Calculated properties

| Formula | Symmetry | Case | Theory | Remark | Result |
|---|---|---|---|---|---|
| Sn3SiO8 | Immm | +1.5% biaxial strain in the (001) plane | PBEsol | - | hole effective mass (harmonic mean over directions) 1.430 m_0; elastic strain energy 7.221 meV per atom; average in-plane stress (tensile positive) 7.128 GPa |
| Hf2TiVO8 | No. 8 | [001] axis strained uniaxially by -2.25% | PBE+U | doubtful | hole effective mass (harmonic mean over directions) 5.744 m_0 |
| InAl2P2As | No. 44 | - | PBE | - | hole effective mass (harmonic mean over directions) 0.264 m_0 |
| NaAgBr2 | No. 156 | - | TPSS | - | hole effective mass (harmonic mean over directions) 1.092 m_0 |
| GaScO3 | R32 | - | PBEsol | doubtful | hole effective mass (harmonic mean over directions) 1.377 m_0 |
| Cd4Mg2SeS5 | No. 156 | - | LDA | - | hole effective mass (harmonic mean over directions) 0.376 m_0 |
| HfGeSi2O8 | No. 119 | biaxial ε_∥ = -2%, (001) plane | PBEsol | - | hole effective mass (harmonic mean over directions) 1.778 m_0; average in-plane stress (tensile positive) -7.808 GPa |
| ZnLaScO4 | No. 107 | - | PBE | - | hole effective mass (harmonic mean over directions) 0.705 m_0 |
| ordered Sn0.5Si0.5O2 | No. 3 | in the unit cell of TiSiO4 | PBE | doubtful | hole effective mass (harmonic mean over directions) 5.186 m_0 |
| boron antimonide (BSb) | No. 216 | - | GLLB-SC | - | hole effective mass (harmonic mean over directions) 0.202 m_0 |
| PZT 50/50 (Pb2ZrTiO6) | No. 25 | - | PBE | doubtful | hole effective mass (harmonic mean over directions) 0.534 m_0 |
| Ga4Al2SbPAs4 | C2 | - | LDA | - | hole effective mass (harmonic mean over directions) 0.109 m_0 |
| HfSn2GeO8 | No. 8 | - | PBE | doubtful | hole effective mass (harmonic mean over directions) 5.861 m_0 |
| InGaAlP3 | No. 156 | - | PW91 | - | hole effective mass (harmonic mean over directions) 0.236 m_0 |
| Mg2GeSiN4 | No. 7 | sheared by +3% between the [100] and [010] axes | LDA | - | hole effective mass (harmonic mean over directions) 1.628 m_0; elastic strain energy 2.375 meV per atom; τ 2.288 GPa |
| WMoS2Se2 | No. 6 | - | vdW-DF-cx | - | hole effective mass (harmonic mean over directions) 0.776 m_0 |